Relaxed structures from a DFT study of the etch step (*Si)2(*SiH)SiBr + HBr(g) → (*Si)(*SiH)SiBr2 + *SiH (HBr breaking the Si-Si back bond) on Si(100)-(2×1), with one H on each dimer atom

They can include metastable forms, forms that only their symmetry keeps from distorting, and reference structures, such as a clean host or a free molecule. Many lattices were held, and may come from another functional. Learned potentials proposed many of the starting structures, and made any amorphous part.

A slab (2 Br, 24 H and 56 Si atoms), relaxed in r2SCAN+rVV10 with the first 32 atoms held:
82
Lattice="10.8715 0 0 0 10.8715 0 0 0 27.5" pbc="T T F"
H 0.806 0.806 6.005
H 6.239 0.804 6
H 1.912 1.912 6.005
H 7.35 1.914 6
H 3.524 3.524 6.005
H 8.957 3.522 6
H 4.63 4.63 6.005
H 10.068 4.632 6
H 0.804 6.239 6
H 6.242 6.242 6.005
H 7.348 7.348 6.005
H 1.914 7.35 6
H 3.522 8.957 6
H 8.959 8.959 6.005
H 4.632 10.068 6
H 10.066 10.066 6.005
Si 0 0 6.928
Si 5.436 0 6.928
Si 2.718 2.718 6.928
Si 8.154 2.718 6.928
Si 0 5.436 6.928
Si 5.436 5.436 6.928
Si 2.718 8.154 6.928
Si 8.154 8.154 6.928
Si 4.077 1.359 8.287
Si 9.513 1.359 8.287
Si 1.359 4.077 8.287
Si 6.795 4.077 8.287
Si 4.077 6.795 8.287
Si 9.513 6.795 8.287
Si 1.359 9.513 8.287
Si 6.795 9.513 8.287
Si 8.131 0.023 9.642
Si 5.461 2.693 9.641
Si 10.849 2.742 9.642
Si 8.177 5.412 9.64
Si 2.693 5.46 9.641
Si 0.022 8.131 9.641
Si 5.412 8.177 9.642
Si 2.741 10.849 9.641
Si 1.358 1.358 10.915
Si 4.077 4.076 10.909
Si 6.798 6.796 10.912
Si 9.512 9.512 10.915
Si 6.797 1.359 11.082
Si 9.51 4.075 11.08
Si 1.357 6.795 11.079
Si 4.077 9.514 11.079
Si 2.724 2.716 12.226
Si 5.441 5.429 12.221
Si 8.156 8.152 12.231
Si 0.001 10.869 12.23
Si 8.157 2.715 12.484
Si 10.863 5.441 12.479
Si 2.712 8.16 12.476
Si 5.44 10.868 12.48
Si 9.592 1.278 13.723
Si 4.003 1.43 13.719
Si 1.417 3.992 13.709
Si 6.724 4.155 13.719
Si 4.163 6.734 13.698
Si 9.433 6.871 13.728
Si 6.875 9.433 13.723
Si 1.279 9.588 13.726
Si 2.215 0.505 14.941
Si 0.51 2.203 14.945
Si 4.938 3.218 14.932
Si 3.236 4.922 14.871
Si 7.643 5.941 14.946
Si 5.944 7.645 14.942
Si 10.366 8.657 14.949
Si 8.663 10.362 14.944
H 2.594 0.134 16.335
H 0.135 2.585 16.336
H 5.277 2.882 16.344
H 8.012 5.562 16.338
H 5.549 8.022 16.33
H 10.744 8.277 16.341
H 8.283 10.747 16.335
Br 2.687 5.548 16.983
H 0.424 4.904 17.828
Br 10.094 4.716 18.586

A slab (2 Br, 24 H and 56 Si atoms), relaxed in r2SCAN+rVV10 with the first 32 atoms held:
82
Lattice="10.8715 0 0 0 10.8715 0 0 0 27.5" pbc="T T F"
H 0.806 0.806 6.005
H 6.239 0.804 6
H 1.912 1.912 6.005
H 7.35 1.914 6
H 3.524 3.524 6.005
H 8.957 3.522 6
H 4.63 4.63 6.005
H 10.068 4.632 6
H 0.804 6.239 6
H 6.242 6.242 6.005
H 7.348 7.348 6.005
H 1.914 7.35 6
H 3.522 8.957 6
H 8.959 8.959 6.005
H 4.632 10.068 6
H 10.066 10.066 6.005
Si 0 0 6.928
Si 5.436 0 6.928
Si 2.718 2.718 6.928
Si 8.154 2.718 6.928
Si 0 5.436 6.928
Si 5.436 5.436 6.928
Si 2.718 8.154 6.928
Si 8.154 8.154 6.928
Si 4.077 1.359 8.287
Si 9.513 1.359 8.287
Si 1.359 4.077 8.287
Si 6.795 4.077 8.287
Si 4.077 6.795 8.287
Si 9.513 6.795 8.287
Si 1.359 9.513 8.287
Si 6.795 9.513 8.287
Si 2.729 0.007 9.639
Si 8.123 0.025 9.639
Si 5.444 2.695 9.643
Si 8.205 5.401 9.64
Si 2.692 5.451 9.643
Si 0.024 8.113 9.638
Si 5.415 8.18 9.634
Si 10.855 2.743 9.655
Si 4.053 4.063 10.93
Si 6.823 6.795 10.879
Si 9.509 9.5 10.888
Si 1.369 1.386 10.955
Si 4.079 9.55 11.043
Si 6.779 1.363 11.078
Si 9.538 4.076 11.116
Si 1.354 6.772 11.089
Si 5.46 5.433 12.162
Si 8.163 8.142 12.215
Si 10.855 10.856 12.195
Si 2.723 2.736 12.329
Si 2.702 8.206 12.4
Si 5.425 0.002 12.487
Si 8.129 2.722 12.473
Si 0.035 5.42 12.567
Si 4.204 6.814 13.541
Si 9.522 1.221 13.661
Si 6.69 4.175 13.704
Si 9.425 6.866 13.734
Si 6.853 9.406 13.695
Si 1.258 9.574 13.683
Si 3.995 1.406 13.789
Si 1.395 3.915 13.897
H 3.322 5.771 14.157
Si 0.384 2.076 14.949
Si 7.624 5.946 14.939
Si 5.914 7.637 14.924
Si 10.355 8.657 14.933
Si 8.626 10.33 14.918
Si 2.164 0.443 14.956
Si 5.033 3.145 15.026
Si 3.017 4.31 15.657
H 10.765 2.407 16.312
H 5.635 2.66 16.299
H 7.983 5.557 16.334
H 5.505 8.052 16.292
H 10.745 8.3 16.327
H 8.253 10.742 16.302
H 2.511 10.836 16.321
Br 2.849 6.261 16.785
Br 2.6 2.929 17.428

A slab (2 Br, 24 H and 56 Si atoms), relaxed in r2SCAN+rVV10 with the first 32 atoms held:
82
Lattice="10.8715 0 0 0 10.8715 0 0 0 27.5" pbc="T T F"
H 0.806 0.806 6.005
H 6.239 0.804 6
H 1.912 1.912 6.005
H 7.35 1.914 6
H 3.524 3.524 6.005
H 8.957 3.522 6
H 4.63 4.63 6.005
H 10.068 4.632 6
H 0.804 6.239 6
H 6.242 6.242 6.005
H 7.348 7.348 6.005
H 1.914 7.35 6
H 3.522 8.957 6
H 8.959 8.959 6.005
H 4.632 10.068 6
H 10.066 10.066 6.005
Si 0 0 6.928
Si 5.436 0 6.928
Si 2.718 2.718 6.928
Si 8.154 2.718 6.928
Si 0 5.436 6.928
Si 5.436 5.436 6.928
Si 2.718 8.154 6.928
Si 8.154 8.154 6.928
Si 4.077 1.359 8.287
Si 9.513 1.359 8.287
Si 1.359 4.077 8.287
Si 6.795 4.077 8.287
Si 4.077 6.795 8.287
Si 9.513 6.795 8.287
Si 1.359 9.513 8.287
Si 6.795 9.513 8.287
Si 8.131 0.022 9.642
Si 5.461 2.693 9.641
Si 10.848 2.742 9.642
Si 8.175 5.413 9.641
Si 2.694 5.46 9.641
Si 0.023 8.131 9.641
Si 5.412 8.177 9.643
Si 2.742 10.848 9.641
Si 1.358 1.356 10.912
Si 4.078 4.077 10.909
Si 6.795 6.796 10.916
Si 9.513 9.511 10.916
Si 6.796 1.357 11.083
Si 9.509 4.076 11.08
Si 1.36 6.797 11.08
Si 4.077 9.514 11.081
Si 2.725 2.712 12.22
Si 5.437 5.43 12.228
Si 8.155 8.152 12.232
Si 0.001 10.869 12.231
Si 8.157 2.714 12.483
Si 10.865 5.441 12.475
Si 2.712 8.161 12.482
Si 5.439 10.867 12.484
Si 9.592 1.278 13.723
Si 4 1.43 13.719
Si 1.42 3.99 13.697
Si 6.724 4.152 13.721
Si 4.162 6.735 13.712
Si 9.437 6.873 13.726
Si 6.875 9.432 13.725
Si 1.281 9.593 13.73
Si 2.212 0.511 14.946
Si 0.508 2.21 14.941
Si 4.937 3.216 14.933
Si 3.231 4.916 14.873
Si 7.65 5.938 14.943
Si 5.951 7.642 14.948
Si 8.664 10.362 14.946
Si 10.368 8.659 14.95
H 2.592 0.142 16.338
H 0.131 2.604 16.328
H 5.274 2.877 16.345
H 8.028 5.557 16.335
H 5.568 8.016 16.339
H 10.748 8.28 16.342
H 8.281 10.743 16.337
Br 2.592 5.457 16.983
H 3.219 7.731 17.806
Br 3.431 8.925 18.57

A slab (2 Br, 24 H and 56 Si atoms), relaxed in r2SCAN+rVV10 with the first 32 atoms held:
82
Lattice="10.8715 0 0 0 10.8715 0 0 0 27.5" pbc="T T F"
H 0.806 0.806 6.005
H 6.239 0.804 6
H 1.912 1.912 6.005
H 7.35 1.914 6
H 3.524 3.524 6.005
H 8.957 3.522 6
H 4.63 4.63 6.005
H 10.068 4.632 6
H 0.804 6.239 6
H 6.242 6.242 6.005
H 7.348 7.348 6.005
H 1.914 7.35 6
H 3.522 8.957 6
H 8.959 8.959 6.005
H 4.632 10.068 6
H 10.066 10.066 6.005
Si 0 0 6.928
Si 5.436 0 6.928
Si 2.718 2.718 6.928
Si 8.154 2.718 6.928
Si 0 5.436 6.928
Si 5.436 5.436 6.928
Si 2.718 8.154 6.928
Si 8.154 8.154 6.928
Si 4.077 1.359 8.287
Si 9.513 1.359 8.287
Si 1.359 4.077 8.287
Si 6.795 4.077 8.287
Si 4.077 6.795 8.287
Si 9.513 6.795 8.287
Si 1.359 9.513 8.287
Si 6.795 9.513 8.287
Si 8.131 0.023 9.642
Si 5.461 2.693 9.641
Si 10.848 2.742 9.643
Si 8.176 5.412 9.64
Si 2.694 5.46 9.641
Si 0.022 8.131 9.641
Si 5.412 8.177 9.642
Si 2.741 10.85 9.641
Si 1.358 1.358 10.915
Si 4.077 4.076 10.909
Si 6.797 6.796 10.913
Si 9.512 9.512 10.915
Si 6.797 1.359 11.082
Si 9.51 4.076 11.08
Si 1.357 6.795 11.08
Si 4.077 9.515 11.079
Si 2.724 2.716 12.226
Si 5.441 5.429 12.221
Si 8.155 8.153 12.231
Si 0.001 10.869 12.23
Si 8.157 2.715 12.484
Si 10.863 5.441 12.479
Si 2.712 8.16 12.476
Si 5.439 10.868 12.481
Si 9.592 1.278 13.723
Si 4.002 1.43 13.72
Si 1.417 3.992 13.708
Si 6.723 4.155 13.72
Si 4.163 6.734 13.699
Si 9.432 6.872 13.728
Si 6.874 9.434 13.723
Si 1.279 9.588 13.726
Si 2.214 0.504 14.942
Si 0.51 2.203 14.945
Si 4.936 3.219 14.934
Si 3.233 4.924 14.873
Si 7.643 5.942 14.947
Si 5.943 7.645 14.942
Si 10.365 8.657 14.949
Si 8.663 10.362 14.945
H 2.593 0.129 16.335
H 0.135 2.587 16.335
H 5.276 2.88 16.346
H 8.013 5.562 16.338
H 5.548 8.023 16.33
H 10.743 8.277 16.341
H 8.283 10.747 16.335
Br 2.672 5.557 16.979
H 0.386 4.877 17.849
Br 10.077 4.66 18.629
